Calculated properties

When intermetallic Ag2AuIn in P4/mmm is calculated with DFT-PBEsol, the D_calc is 12.30 g/cm³, the nearest-neighbor distance averaged over all atoms is 2.877 angstrom, the lattice parameter along the a axis is 4.069 angstrom, the unit cell dimension c is 4.302 angstrom and the Ag-site bond length averaged over the 12 nearest neighbours is 2.933 angstrom.
We ran DFT-PBEsol on In2BBi3 in Cm and found that its D_calc is 9.440 g/cm³, its nearest-neighbor distance averaged over all atoms is 2.623 angstrom, its lattice parameter along the a axis is 5.761 angstrom, its cell parameter along the b axis is 5.454 angstrom, its unit cell dimension c is 10.07 angstrom and its conventional-cell β is 105.3 deg.
We ran hybrid DFT (HSE06) on Li2TlAsO4 in I-42m and found that its D_calc is 5.491 g/cm³, its nearest-neighbor distance averaged over all atoms is 1.929 angstrom, its lattice parameter along the a axis is 5.368 angstrom, its unit cell dimension c is 7.497 angstrom and its average first-shell bond length around the O site is 1.696 angstrom.
When intermetallic Ti3Ru2CoAl3 in P-62m is calculated with DFT (r2SCAN), the D_calc is 6.172 g/cm³, the nearest-neighbor distance averaged over all atoms is 2.539 angstrom, the lattice parameter along the a axis is 7.077 angstrom, the unit cell dimension c is 3.012 angstrom and the Ru-site bond length averaged over the 11 nearest neighbours is 2.714 angstrom.
We ran DFT (r2SCAN) on CaRh2Zn2B in P4/mmm and found that its D_calc is 6.806 g/cm³, its nearest-neighbor distance averaged over all atoms is 2.322 angstrom, its lattice parameter along the a axis is 4.112 angstrom, its unit cell dimension c is 5.592 angstrom and its Rh-site bond length averaged over the 2 nearest neighbours is 2.056 angstrom.
When ordered PbZnS1.5Te0.5 in P3m1 is calculated with DFT (r2SCAN), the D_calc is 5.629 g/cm³, the nearest-neighbor distance averaged over all atoms is 2.551 angstrom, the lattice parameter along the a axis is 3.960 angstrom, the unit cell dimension c is 16.70 angstrom and the Pb-site bond length averaged over the 4 nearest neighbours is 2.996 angstrom.
We ran DFT (r2SCAN) on InAsO4 in C222_1 and found that its D_calc is 4.747 g/cm³, its nearest-neighbor distance averaged over all atoms is 1.753 angstrom, its lattice parameter along the a axis is 6.028 angstrom, its cell parameter along the b axis is 7.405 angstrom, its unit cell dimension c is 7.955 angstrom and its mean In–neighbor distance (4 nearest neighbors) is 2.072 angstrom.
When Zn3SSe2 in P3m1 is calculated with DFT (r2SCAN), the D_calc is 4.930 g/cm³, the nearest-neighbor distance averaged over all atoms is 2.397 angstrom, the lattice parameter along the a axis is 3.936 angstrom, the unit cell dimension c is 19.39 angstrom and the Zn-site bond length averaged over the 4 nearest neighbours is 2.415 angstrom.
When AgTl2AsTe2 in I-4m2 is calculated with DFT (r2SCAN), the D_calc is 6.944 g/cm³, the nearest-neighbor distance averaged over all atoms is 2.752 angstrom, the lattice parameter along the a axis is 4.563 angstrom, the unit cell dimension c is 19.45 angstrom and the Tl-site bond length averaged over the 4 nearest neighbours is 2.816 angstrom.
We ran DFT (r2SCAN) on B2 BaTe (-1% biaxial strain in the (001) plane) and found that its D_calc is 5.868 g/cm³, its nearest-neighbor distance averaged over all atoms is 3.652 angstrom, its shortest Te–neighbor distance in the first coordination shell is 3.652 angstrom, its longest Te–X distance (X = first-shell neighbor) is 3.652 angstrom and its out-of-plane strain normal to (001) is 0.218 %. In the lab, unstrained BaTe (phase not stated) shows a density of 5.13 g/cm³ (cubic).
We ran DFT (r2SCAN) on TiCrSi3C5 in P3m1 and found that its D_calc is 3.653 g/cm³, its nearest-neighbor distance averaged over all atoms is 1.909 angstrom, its lattice parameter along the a axis is 3.139 angstrom, its unit cell dimension c is 13.01 angstrom and its Cr-site bond length averaged over the 4 nearest neighbours is 1.948 angstrom.
We ran DFT-PBEsol on CaNb2O6 in C2/m and found that its D_calc is 4.354 g/cm³, its nearest-neighbor distance averaged over all atoms is 1.914 angstrom, its cell parameter along the b axis is 3.805 angstrom, its unit cell dimension c is 7.209 angstrom, its conventional-cell β is 116.1 deg and its Nb-site bond length averaged over the 5 nearest neighbours is 1.968 angstrom. In the lab, CaNb2O6 (Pbcn) shows a density of 4.72 g/cm³.
When cobalt palladium nickel nitride (CoPdNi2N) in P4/mmm is calculated with DFT-PBEsol (remark: not the ground state), the D_calc is 9.402 g/cm³, the nearest-neighbor distance averaged over all atoms is 2.019 angstrom, the lattice parameter along the a axis is 3.770 angstrom, the unit cell dimension c is 3.687 angstrom and the Pd-site bond length averaged over the 12 nearest neighbours is 2.646 angstrom.
We ran DFT (r2SCAN) on Li3SbS4 in P-43m (-0.5% biaxial strain in the (001) plane) and found that its D_calc is 2.607 g/cm³, its nearest-neighbor distance averaged over all atoms is 2.382 angstrom, its shortest Sb–neighbor distance in the first coordination shell is 2.354 angstrom, its longest Sb–X distance (X = first-shell neighbor) is 2.354 angstrom and its out-of-plane strain normal to (001) is 0.562 %.
We ran DFT (r2SCAN) on ordered Zn0.5Cd0.5SnO3 in R3 and found that its D_calc is 7.158 g/cm³, its nearest-neighbor distance averaged over all atoms is 2.057 angstrom, its lattice parameter along the a axis is 5.400 angstrom, its unit cell dimension c is 14.09 angstrom, its mean Zn–neighbor distance (3 nearest neighbors) is 2.050 angstrom and its mean Cd–neighbor distance (3 nearest neighbors) is 2.169 angstrom.
When intermetallic TiPd2Zn in P4/mmm is calculated with DFT (r2SCAN), the D_calc is 9.112 g/cm³, the nearest-neighbor distance averaged over all atoms is 2.691 angstrom, the lattice parameter along the a axis is 3.234 angstrom, the unit cell dimension c is 5.681 angstrom and the Zn-site bond length averaged over the 14 nearest neighbours is 2.867 angstrom.
We ran DFT (r2SCAN) on ordered Zn0.2Cd0.8S0.4Se0.6 in R3m and found that its D_calc is 5.171 g/cm³, its nearest-neighbor distance averaged over all atoms is 2.541 angstrom, its lattice parameter along the a axis is 4.183 angstrom, its unit cell dimension c is 51.88 angstrom and its Zn-site bond length averaged over the 4 nearest neighbours is 2.479 angstrom.
When AlIn3O4F4 in P3m1 is calculated with DFT-PBEsol, the D_calc is 4.944 g/cm³, the nearest-neighbor distance averaged over all atoms is 1.938 angstrom, the lattice parameter along the a axis is 6.878 angstrom, the unit cell dimension c is 4.193 angstrom and the mean In–neighbor distance (5 nearest neighbors) is 2.078 angstrom.
When MgSnSbBi in R3m is calculated with DFT (r2SCAN), the D_calc is 5.452 g/cm³, the nearest-neighbor distance averaged over all atoms is 2.830 angstrom, the lattice parameter along the a axis is 4.704 angstrom, the unit cell dimension c is 22.60 angstrom and the Mg-site bond length averaged over the 4 nearest neighbours is 2.812 angstrom.
When barium chromium fluoride (BaCrF6) in R-3 is calculated with DFT-PBEsol, the D_calc is 3.288 g/cm³, the nearest-neighbor distance averaged over all atoms is 1.917 angstrom, the lattice parameter along the a axis is 5.935 angstrom, the unit cell dimension c is 15.06 angstrom and the Ba-site bond length averaged over the 6 nearest neighbours is 2.573 angstrom.
We ran DFT (r2SCAN) on LuZn3InO6 in R3m and found that its D_calc is 6.762 g/cm³, its nearest-neighbor distance averaged over all atoms is 2.003 angstrom, its lattice parameter along the a axis is 3.435 angstrom, its unit cell dimension c is 41.95 angstrom and its Lu-site bond length averaged over the 5 nearest neighbours is 2.088 angstrom.
When magnesium indium aluminum sulfide (Mg3InAlS6) in R3m is calculated with r2SCAN+D3(BJ), the D_calc is 2.837 g/cm³, the nearest-neighbor distance averaged over all atoms is 2.413 angstrom, the lattice parameter along the a axis is 3.861 angstrom, the unit cell dimension c is 55.37 angstrom and the Mg-site bond length averaged over the 4 nearest neighbours is 2.416 angstrom.
When hcp Al is calculated with DFT-PBEsol, the D_calc is 2.752 g/cm³, the nearest-neighbor distance averaged over all atoms is 2.841 angstrom, the lattice parameter along the a axis is 2.849 angstrom, the unit cell dimension c is 4.633 angstrom and the mean Al–neighbor distance (12 nearest neighbors) is 2.845 angstrom. In experiments on Al (phase not stated), the density is 2.7 g/cm³ (293 K, cubic).
We ran DFT (r2SCAN) on Ag2MgGeS2Se2 in Fmm2 and found that its D_calc is 4.612 g/cm³, its nearest-neighbor distance averaged over all atoms is 2.379 angstrom, its lattice parameter along the a axis is 7.923 angstrom, its cell parameter along the b axis is 8.135 angstrom, its unit cell dimension c is 11.95 angstrom and its Mg-site bond length averaged over the 4 nearest neighbours is 2.547 angstrom.